Computed values

PET-OMat-S (machine-learned potential) run on Si₂Sn [P6/mmm], pressure: 3 GPa finished: enthalpy difference with respect to the Imma structure = 203.9 meV/atom
r²SCAN run on rhombohedral lanthanum aluminate, pressure: 2 GPa (remark: doubtful: it includes the strain energy of another functional's geometry) finished: enthalpy difference with respect to the Imma structure = -0.070 meV/atom